Calculated properties

ZrHfMo [I4mm], on the lattice of ZrNbMo by r²SCAN+rVV10 → mean density of states in a window of roughly ±0.2 eV centred on E$_{F}$ 1.363 states/eV per atom, avg. Fermi velocity v$_{F}$ 3.351 10⁵ m/s
hexagonal CuAg [P6/mmm] by r2SCAN meta-GGA → mean density of states in a window of roughly ±0.2 eV centred on E$_{F}$ 0.299 states/eV per atom
tetragonal Mg$_{3}$Ti$_{2}$Ru [P4/mmm] by r²SCAN+SOC → mean density of states in a window of roughly ±0.2 eV centred on E$_{F}$ 0.963 states/eV per atom
tetragonal Zr$_{5}$Ru$_{3}$ [P4/mmm], ε_[110] = -1.5%, uniaxial by HSE06 hybrid DFT → mean density of states in a window of roughly ±0.2 eV centred on E$_{F}$ 0.523 states/eV per atom, strain energy E$_{s}$ 2.295 meV/atom, uniaxial tensile stress (negative in compression) -2.746 GPa
hexagonal BaLa [P$\bar{6}$m2] by BLYP → mean density of states in a window of roughly ±0.2 eV centred on E$_{F}$ 1.956 states/eV per atom, direction-averaged Drude plasma frequency 2.980 eV, free-carrier plasma energy in the ab plane 2.986 eV, ħω_p,c 2.967 eV, ρ × λ (directional average) 15.90 10⁻¹⁶ Ω m², in-plane ρλ product 16.78 10⁻¹⁶ Ω m²
GaAl4Sb2N3 [C2] by rSCAN → mean density of states in a window of roughly ±0.2 eV centred on E$_{F}$ 0.210 states/eV per atom
Ni8Sn [I4/mmm] by r2SCAN meta-GGA → mean density of states in a window of roughly ±0.2 eV centred on E$_{F}$ 1.099 states/eV per atom, electron spin polarization in an energy window around E$_{F}$ -63.48 %, maximum local spin moment 0.639 Bohr magnetons
tetragonal BaHgAsH [P4/nmm], (001) biaxial strain, ε = -1% by r2SCAN meta-GGA → mean density of states in a window of roughly ±0.2 eV centred on E$_{F}$ 0.080 states/eV per atom, strain energy E$_{s}$ 1.041 meV/atom, mean in-plane normal stress in the tension-positive convention -0.713 GPa
cubic ZrRh$_{2}$Zn [Fm$\bar{3}$m], using the TiRh$_{2}$Zn cell parameters by HSEsol+SOC → mean density of states in a window of roughly ±0.2 eV centred on E$_{F}$ 0.107 states/eV per atom
dhcp Cu by DFT-LDA → mean density of states in a window of roughly ±0.2 eV centred on E$_{F}$ 0.298 states/eV per atom, energy relative to fcc 1.74 meV/atom
rhombohedral BaSrIrGa [R3m] by r2SCAN meta-GGA → mean density of states in a window of roughly ±0.2 eV centred on E$_{F}$ 0.761 states/eV per atom, avg. Fermi velocity v$_{F}$ 2.716 10⁵ m/s, direction-averaged Drude plasma frequency 1.702 eV, free-carrier plasma energy in the ab plane 1.907 eV, ρ × λ (directional average) 52.72 10⁻¹⁶ Ω m², in-plane ρλ product 44.37 10⁻¹⁶ Ω m²
Sn3Ge5 [P-4m2], -1.5% biaxial strain in the (110) plane by rSCAN → mean density of states in a window of roughly ±0.2 eV centred on E$_{F}$ 0.028 states/eV per atom